LaNi₄Ga₂Al in R3̄m | DFT-PBEsol | lowest optical phonon at the zone centre (negative if imaginary) 76.33 cm⁻¹
Rh₈Li₃ZnGe₄ in I4/mmm | DFT-PBEsol | lowest optical phonon at the zone centre (negative if imaginary) 105.8 cm⁻¹